DFT results

Q: What does LAK on r2SCAN geometries give for an O atom (bonded to 2 Ga and 1 Zn at 1.83 to 2.06 Å) in amorphous indium gallium zinc oxide with an atomic ratio of In:Ga:Zn = 1:3:2 (melt-quench model no. 3, without defects) (remark: such values missed their lab check; a learned potential made the glass)?
A: The ¹⁷O quadrupolar coupling constant C_Q is 3.88 MHz.

Task: estimate the transition-state theory on HSE06-D3(BJ)//r2SCAN+rVV10 result for the reaction C6H6N* + H* → aniline at a full inhibitor layer of aniline (bound by aniline + OH* → C6H6N* + H2O; 2.7 per nm²) on amorphous MoO3 with 4.1 OH per nm² (a model of molybdenum's native oxide) (1.46 nm² cell) (remark: r2SCAN+rVV10 missed its lab check on layers' densities and losses; from a constrained structure, not a true saddle; one patch of a glass that a learned potential made; with estimated vibrations).
Answer: forward Arrhenius activation energy at 250 °C 0.92 eV and decadic logarithm of the rate constant for the forward step in s⁻¹ at 250 °C 4.6

Q: What does B3LYP-D4/C-PCM give for the first transition state in the aqueous cleavage of the Si-N bond of Si(OSiH3)3-NHSiH3 (a cluster model of silicon oxynitride) by H3PO4 (3 further explicit waters, etchant at 1 mol/L, associative path; at this point: Si-O forms)?
A: The internuclear distance of the scissile Si–N bond to the leaving group is 1.826 Å, the magnitude of the imaginary vibrational frequency is 100 cm⁻¹, the d(Si–O) of the forming bond is 2.230 Å and the angle between the forming bond and the leaving-group bond is 83 degrees.

Q: What does r2SCAN+rVV10 give for a 3-atom Ru cluster on bare cubic TaN(100), distorted (lowest form found, unreacted with the surface) (remark: this method missed its lab check; rests on an intact structure that is metastable against reacting with the surface; the slab's magnetism may be an artefact; a soft, vacancy-free slab, unlike the real crystal)?
A: The Eb = [n E_adatom/slab − E_cluster/slab − (n − 1) E_slab]/n is 0.43 eV.

Q: What does HSE06 give for an In_Si-B_Si pair in diamond cubic Si (ground-state configuration in each charge state) (remark: the spin is unsure)?
A: The change in defect formation energy at -1.5% volumetric strain under hydrostatic deformation, charge state 0 is -31 meV, the change in defect formation energy at +1.5% volumetric strain under hydrostatic deformation, charge state 0 is 23 meV, the formation energy shift for q = 0 under -2% in-plane biaxial strain on (001), energetically preferred orientation is -133 meV, the formation energy shift for q = 0 under +2% in-plane biaxial strain on (001), energetically preferred orientation is -14 meV, the change in defect formation energy at -1% strain under uniaxial stress along [110] for charge state 0, most favorable orientation is -61 meV and the change in defect formation energy at +1% strain under uniaxial stress along [110] for charge state 0, most favorable orientation is -21 meV.

Task: estimate the r2SCAN+rVV10 on rescaled r2SCAN geometries result for C trapped at a vacancy of Ti in TiSi in Pnma (C next to 2 Si and 3 Ti, including the vacancy's formation, C taken from CH4 with release of H2, removed Ti referred to the pure element) (remark: not checked against measurements).
Answer: dissolution energy neglecting zero-point vibrations 5.89 eV and ZPE-corrected solution energy (ZPE from r2SCAN) 5.33 eV

Q: What does RPBE//rev-vdW-DF2 give for RhH(PF3)(ads) → RhH(ads) + PF3(ads) on RhSi(011) with Si termination, MnP structure type, axes b < a < c?
A: The forward barrier Ea,fwd, referenced to the adsorbed reactant is 1.71 eV.

Q: What does PBEsol ΔSCF on r2SCAN+rVV10 geometries give for a Hf atom (in C7H14HfN3; bonded to 3 N and 5 C, and to N of the surface) of the adsorbed product of the step N-Hf(C5H5)(NMe2)2* + N2H4 → N-Hf(C5H5)(NMe2)(NHNH2)* + HNMe2 (earlier: HfCp(NMe2)3 binds at N-H and loses NMe2 as HNMe2) on β-Si3N4(0001) with 6.0 NH2 and 6.0 NH per nm² (coverage 0.67 per nm²) (remark: not checked against measurements; the product may have lower forms; less sure for a transition metal in a compound)?
A: The Hf 4f7/2 core-level shift relative to Hf bonded to 3 N and 5 C in gas-phase HfCp(NMe2)3 is -0.81 eV.

Q: What does PBEsol on HSE06 geometries give for the model's 5 O atoms bonded to two Ga, one In and one Zn in the amorphous InGa3Zn2O8 in a stack of amorphous HfO2 on amorphous InGa3Zn2O8 (remark: atoms' shifts narrowly missed their lab check; one small model of the interface)?
A: The avg. initial-state O 1s CLS vs. mean BE in the a-InGa3Zn2O8 interior is 0.14 eV, the minimum O 1s binding-energy shift in the initial-state approximation, referenced to the mean line inside the amorphous InGa3Zn2O8 layer is -0.39 eV and the max. initial-state O 1s BE shift (vs. mean BE inside the a-InGa3Zn2O8) is 0.67 eV.

Q: What does r2SCAN give for an O atom (bonded to 4 Zn; 3.19 Å from the defect) at an O vacancy (charge +2; the missing O was bonded to 4 Zn; nearest metals Zn at 1.9 Å, Zn at 2.0 Å, Zn at 2.1 Å, Zn at 2.5 Å and Zn at 2.9 Å) in amorphous In-Zn oxide (In:Zn = 1:5) (remark: such values missed their lab check; a learned potential made the glass)?
A: The ¹⁷O quadrupolar coupling constant C_Q is -3.15 MHz and the η (EFG) is 0.62.

Q: What does harmonic transition-state theory on RPBE//rev-vdW-DF2 give for scission of chemisorbed SiH2I into adsorbed SiHI and adsorbed H on CsCl-type RuSi(110) with Ru/Si termination?
A: The log10 of the forward rate coefficient in s⁻¹ at 200 °C is 4.3, the log10 of the forward rate coefficient in s⁻¹ at 300 °C is 5.7, the log10 of the forward rate coefficient in s⁻¹ at 400 °C is 6.7 and the lg(k_rev/s⁻¹) at 300 °C, site-normalised, unit coverages is 6.7.

Task: estimate the r2SCAN+rVV10 result for a single Mo adatom on 1L-WS2 (adsorbed without reacting with the surface) (remark: this method missed its lab check).
Answer: atomic binding energy to the surface, referenced to the atom in vacuum (positive if bound) 0.81 eV

Task: estimate the transition-state theory on optB88-vdW//r2SCAN+rVV10 result for the reaction HfCl4 → HfCl3* + Cl* at a full inhibitor layer of 3-hexyne (bound by hexyne → C6H9* + ½ H2; 3.4 per nm²), less one molecule per cell, on clean W(110) (surface cell area 1.48 nm², p = 10 Pa) (remark: not checked against measurements; from a constrained structure, not a true saddle; the top may be a constrained point on the way into the layer; with estimated vibrations).
Answer: log10 of the net turnover frequency in s⁻¹ at 150 °C, neglecting competing reactions 3.5, log10 of the net turnover frequency in s⁻¹ at 250 °C, neglecting competing reactions 1.7 and log10 of the net turnover frequency in s⁻¹ at 350 °C, neglecting competing reactions -0.8

Q: What does r2SCAN+rVV10 give for wurtzite AlN with Dy on 8.33% of the cation sites (stress-free, one quasi-random Al44Dy4N48 cell)?
A: The mean Z* of Al normal to the c axis is 2.56 e, the Z*33(Al), mean, with axis 3 along c is 2.71 e, the mean Z* of Dy normal to the c axis is 3.08 e, the Z*33(Dy), mean, with axis 3 along c is 3.28 e, the mean Z* of N normal to the c axis is -2.60 e and the Z*33(N), mean, with axis 3 along c is -2.76 e.

Q: What does r2SCAN+rVV10//PBE0-D3(BJ) give for the gas-phase reaction Al(EtCp)(CH3)2 → Al(cyclo[C(CH2CH2)CHCHCHCH])(CH3) + CH4 (remark: not checked against measurements)?
A: The enthalpy of reaction at 298 K is 61.4 kJ/mol.

Q: What does PBEsol give for the SnS-type GeSe monolayer (under +4% biaxial strain, relaxed from a polar initial structure) (remark: not checked against measurements)?
A: The 2D stress in the armchair direction (tensile positive) is 1.56 N/m and the zigzag 2D stress σ_zig (positive = tensile) is 2.52 N/m.

Task: estimate the transition-state theory on r2SCAN+rVV10 result for the reaction WF6 → WF6* (between the inhibitors) at a full inhibitor layer of aniline (bound by aniline → C6H6N* + ½ H2; 4.5 per nm²), less one molecule per cell, on clean TiN(100) surface (surface cell area 1.78 nm², p = 10 Pa) (remark: not checked against measurements; from a constrained structure, not a true saddle; the adsorbed precursor is ionized, so this holds only at about one per cell; the top may be a constrained point on the way into the layer; with estimated vibrations).
Answer: log10(ν / s⁻¹) of the reaction out of the adsorbed state at 400 °C 12.2 and decadic logarithm of the rate coefficient in s⁻¹ for reaction out of the adsorbed state at 400 °C 10.2

Task: estimate the HSE06 result for Nb_Si in zinc-blende Si0.5Ge0.5 in F-43m, cubic (atomically ordered alloy, net magnetization 0 μB/cell (q = +1), 1 μB/cell (q = 0)) (remark: one vibration describes it poorly; such barriers missed their lab check, and real ones can be far lower).
Answer: classical hole capture barrier at charge 0 from the configuration coordinate diagram 0.24 eV and Marcus activation energy for hole capture by the defect in charge state 0 0.03 eV

Q: What does LAK on r2SCAN geometries give for an O atom (bonded to 1 Ga and 2 Zn; 2.97 Å from the defect) at an O vacancy (charge 0; the missing O was bonded to 2 Ga and 1 Zn; nearest metals Zn at 1.6 Å, Ga at 1.8 Å, Ga at 1.8 Å, Zn at 3.2 Å and In at 3.4 Å) in amorphous InGaZnO4 generated with a cooling rate of 270 K/ps (remark: such values missed their lab check; a learned potential made the glass)?
A: The ¹⁷O quadrupolar coupling constant C_Q is 4.96 MHz.

Q: What does ωB97X-D3(BJ) give for gaseous [(InBr3)2]⁺ (doublet, rearranged, cation of: indium tribromide dimer)?
A: The d(In–In) is 3.120 Å and the shortest In–Br distance is 2.373 Å.

Task: estimate the r2SCAN+rVV10 result for the etch step *ZrF5 + HF(g) → *ZrF5-F + H (on 1 O) (HF splitting its H-F bond) on fluorinated monoclinic ZrO2(-111), with 18.0 F per nm² (1.33 nm² slab model) (remark: not checked against measurements; a lower path may exist; a surface atom is also pulled from its site; the surface is metastable, as it has a lower form).
Answer: reaction barrier measured from the adsorbed initial state 1.57 eV, transition-state energy minus the sum of the isolated reactant energies 0.78 eV and energy barrier for the reverse reaction 0.24 eV

Q: What does r2SCAN+rVV10 give for the reaction Hf-O + NH3 → Hf-NH2 + H-O of one molecule with one Hf-O bond in amorphous-phase HfO2 (one representative scissile bond (2.2 Å), attacked Hf centre bound to 6 O, leaving-group O bound to 4 Hf at 99°, 102° and 105° to the scissile bond) (remark: this method missed its lab check on reaction energies; a learned potential made the glass; other bonds change too; the search is unsure in glasses with a metal; the attacked bond doesn't fully break)?
A: The ΔE_rxn (vs. free molecule + empty glass, negative = favourable) is 1.88 eV.

Q: What does r2SCAN + Boltzmann transport with a constant mean free path give for Pt2Sn3 in P63/mmc, hexagonal (after r2SCAN structural relaxation) (remark: not checked against measurements)?
A: The orbital magnetoresistance with the field perpendicular to the current (three-axis average, field × mean free path = 100 T nm) is 1.5 %, the orbital magnetoresistance with the field perpendicular to the current (three-axis average, field × mean free path = 1000 T nm) is 40 %, the longitudinal orbital MR ratio [ρ(B) − ρ(0)]/ρ(0) at Bℓ = 100 T nm, three-axis mean is 0.65 % and the longitudinal orbital MR ratio [ρ(B) − ρ(0)]/ρ(0) at Bℓ = 1000 T nm, three-axis mean is 9.6 %.

Task: estimate the rev-vdW-DF2 result for the bond scission of adsorbed SiBr2CH3 that gives CH3* and SiBr2* on the Si-terminated (10-12) surface of NbSi2.
Answer: C-Si bond length in the transition state (breaking bond) 2.25 Å, transition-state imaginary-mode wavenumber with immobile slab atoms, sign dropped 252 cm⁻¹, Bader charge on the adsorbate in the transition state (net) -0.63 e and change in forward activation energy on including zero-point energy -0.03 eV